Simulation summary

When n-type conduction in AlSr2BaO4F (I4/mcm, no. 140) is calculated with HSE06 + SOC, the (PF/τ)_max (300 K) is 10 ×10¹⁰ W/(m K² s), the (PF/τ)_max (600 K) is 29 ×10¹⁰ W/(m K² s) and the (PF/τ)_max (900 K) is 42 ×10¹⁰ W/(m K² s). When valence-band holes in Ga2InN3 (Cc, no. 9) is calculated with r²SCAN + SOC (remark: The undoped crystal's own electrons and holes change the coefficient by 10 μV/K or more up to 10¹⁸ per cm³ at 900 K, and the second set's often at heavier doping and lower temperature too. Those values hang on the gap, and on giving electrons and holes the same relaxation time. r2SCAN usually makes a gap too narrow. HSE06 gives these bands a gap of 1.92 eV), the (PF/τ)_max (300 K) is 21 ×10¹⁰ W/(m K² s), the (PF/τ)_max (600 K) is 55 ×10¹⁰ W/(m K² s) and the (PF/τ)_max (900 K) is 86 ×10¹⁰ W/(m K² s). We ran r²SCAN + SOC on electrons in Ca2GeB2O7 (P-421m) and found that its (PF/τ)_max (300 K) is 3.3 ×10¹⁰ W/(m K² s), its (PF/τ)_max (600 K) is 9.1 ×10¹⁰ W/(m K² s) and its (PF/τ)_max (900 K) is 16 ×10¹⁰ W/(m K² s).